Calculated properties

Task: estimate the r²SCAN result for Sn_Ni in a-Ni55W45 (mean over sites) (remark: this method missed its lab check; a learned potential made the glass; some hops end in hardly any well; only 1 site gave a value; sites were chosen for an easy hop of the host's atom).
Answer: excess activation energy of vacancy-mediated hopping over Ni's own (hop barrier difference less vacancy binding) -0.07 eV

Q: What does RPBE on r2SCAN geometries give for Sn on Ni's site in amorphous Ni50Ta50 (mean over sites) (remark: the same calculation in r2SCAN missed its lab check; a learned potential made the glass; only 1 site gave a value; sites were chosen for an easy hop of the host's atom)?
A: The excess activation energy of vacancy-mediated hopping over Ni's own (hop barrier difference less vacancy binding) is 0.42 eV.

Q: What does r²SCAN give for La_Ni in a-Ni50Zr50 (mean over sites) (remark: this method missed its lab check; a learned potential made the glass; only 1 site gave a value; sites were chosen for an easy hop of the host's atom)?
A: The excess activation energy of vacancy-mediated hopping over Ni's own (hop barrier difference less vacancy binding) is -0.64 eV.